Computed values

- Sc7Ga2Te2 [Imm2], Ga and Te on each other's sites, charge: 0: r2SCAN swap energy ΔE_swap for two nearby atoms 0.72 eV
- orthorhombic BaFe2OS2 [Pmmn, orthorhombic], interchange of one Ba atom and one Fe atom, charge: 0: r2SCAN (remark: ends as another defect, in which an exchanged atom lies far from the site that it was given) swap energy ΔE_swap for two nearby atoms 3.43 eV
- monoclinic CaGa2O4 (monocalcium gallate) [P21/c, monoclinic], interchange of one Ca atom and one Ga atom, charge: 0: r2SCAN (remark: ends as another defect, in which an exchanged atom lies far from the site that it was given) swap energy ΔE_swap for two nearby atoms 2.81 eV
- orthorhombic Al2Sc5Te2 [Cmce, orthorhombic], interchange of one Al atom and one Te atom, charge: 0: r2SCAN swap energy ΔE_swap for two nearby atoms 1.24 eV